First-principles data

## PdP2 (C2/c), S on P's site
HSE06 hybrid DFT results
remark: further charges may be stable
transition level above valence band (+1/0): 1.00 eV
transition level below conduction band (+1/0): 0.00 eV

## CeNbO4 (C2/c), (11-1) surface, ending in O over Nb
r²SCAN+U results
filled surface states above valence top: 0.37 eV
tensile surface stress averaged over directions: -1.0 N/m

## sulvanite Cu3NbS4 (P-43m), F on S's site
r²SCAN with HSE06 band edges results
emission width at 300 K (hole capture at charge 0): 0.31 eV

## FeAl3 (P42/mnm), interstitial H, in the growth that favours it most
r²SCAN with HSE06 band edges results
formation energy with Fermi level at valence band top (charge +1): 0.37 eV
formation energy with Fermi level at valence band top (charge -1): 1.37 eV

## Sn5O2(PO4)2 (P-1), (110) surface, ending in O over Sn, from the bulk band edges
HSE06 hybrid DFT results
electron affinity: 2.4 eV

## cubic perovskite strontium metasilicate, Li_Sr
r²SCAN with HSE06 band edges results
remark: further charges may be stable
zero phonon line (electron capture at charge 0): 4.08 eV
relaxation energy (electron capture at charge 0): 1.03 eV
mean phonon energy (electron capture at charge 0): 75 meV
lower bound on the Huang Rhys factor (electron capture at charge 0): 13.7
classical barrier to nonradiative capture (electron capture at charge 0): 2.25 eV
emission peak if radiative (electron capture at charge 0): 3.05 eV

## Sc3Te (Cmcm), (021) facet, terminated by Sc over ScTe
r2SCAN meta-GGA results
work function: 3.4 eV

## La6Co2Ir (P-31m)
r²SCAN+rVV10 results
layer thickness between outermost nuclei: 2.85 Å
layer strain when freed: 1.0 %
layer spacing in the crystal: 6.56 Å
shortest contact between layers: 4.24 Å